DFT results

| crystal | space group | system | functional | remark | result |
|---|---|---|---|---|---|
| decomposition of the HF adsorbate to F and H adatoms on silicon-terminated tetragonal MoSi₂(112) | - | - | harmonic transition-state theory on r2SCAN+rVV10//rev-vdW-DF2 | the same calculation in rev-vdW-DF2 missed its lab check on barriers; the surface itself rearranges | log10 k_fwd (s⁻¹) at 200 °C 9.1; log10 k_fwd (s⁻¹) at 300 °C 9.5; log10 k_fwd (s⁻¹) at 400 °C 9.8; log10 of the site-normalized backward rate constant in s⁻¹ at unit coverages, 300 °C -8.5; log10 of the fraction of gas-phase collisions with the surface that lead to reaction at 300 °C -1.8 |
| symmetric Σ21 (42̄1) [112̄] tilt boundary in FCC Rh | - | - | DFT-PBEsol | the same calculation in r2SCAN missed its lab check | γ_GB 1.617 J m⁻² |
| dissociative electron ionisation of isolated MoO₂HCl to Mo(O)HCl⁺ + O + 2e⁻ (cation rearranged) | - | - | r2SCAN-D4//ωB97X-D3(BJ) | not checked against measurements | reaction threshold energy from thermochemistry at 0 K 15.09 eV |
| Nb₄O₅ (niobium oxide) | P4₂/nmc | - | r2SCAN+rVV10//rev-vdW-DF2 | not checked against measurements; open d shells are described poorly without a U | harmonic ΔG of formation from Nb(s) + O₂(g) at 200 °C and 1 bar O₂ -2.184 eV/atom; harmonic ΔG of formation from Nb(s) + O₂(g) at 300 °C and 1 bar O₂ -2.128 eV/atom; harmonic ΔG of formation from Nb(s) + O₂(g) at 400 °C and 1 bar O₂ -2.073 eV/atom |
| hydroxylated (0001) face of wurtzite-phase ZnO with bridging OH at an areal density of 5.6 nm⁻² | - | band of the O-H stretch of OH bonded to Mo and Zn (one mode per cell) at the reacting site after the step O-H* + MoO2Cl2 → O-MoO2Cl* + HCl, 1.1 nm² cell | r2SCAN+rVV10 | such values missed their lab check in r2SCAN+rVV10; the slab has an unscreened polarization field; the product may have lower forms | harmonic vibrational frequency 3740 cm^-1; band position with Morse anharmonic correction 3552 cm^-1; harmonic frequency with H replaced by D 2722 cm^-1 |
| wurtzite AlN with 16.7% Mg and 16.7% Zr on the cation sublattice | - | (0001) film at 0% biaxial strain, one quasi-random Al32Mg8Zr8N48 cell, single domain | r2SCAN+rVV10 | not checked against measurements | elastic constant C11 306 GPa; elastic constant C12 140 GPa; elastic constant C13 122 GPa; elastic constant C33 233 GPa; elastic constant C44 98 GPa |
| amorphous mixed oxide of indium, gallium and zinc in the atomic proportions 4:1:1 | - | Zn atom (neighbours O at 1.91, 1.91 and 2.06 Å; H at 1.64 Å; nearest metal Ga at 3.01 Å; 1.64 Å from the defect) at an O vacancy holding one H (charge -1; as H on metal; the missing O was bonded to 3 In and 1 Zn; nearest metals Ga at 1.7 Å, In at 1.7 Å, In at 2.5 Å, In at 2.9 Å and Zn at 3.2 Å) | LAK ΔSCF on r2SCAN geometries | not checked against measurements; a learned potential made the glass; metals trap two of the electrons, and in HSE06 such forms are almost never as stable as charge +1; without the cell's charged background, about 0.2 eV higher per unit of positive charge | Zn 2p core-level shift (CLS) from the mean Zn binding energy in the pristine film -0.41 eV |
| monoclinic HfO2 | P21/c | interstitial N, net spin 1 μB at charge -2 and 0 μB at charge -3 | HISS | one charge is never the lowest (negative U); the same atoms are lower as another defect; the carrier changes its orbital on the way; the host also self-traps holes; from an extrapolated curve; such barriers missed their lab check, and real ones can be far lower | E_b,p (classical, CC diagram, q = -3 before capture) 0.67 eV |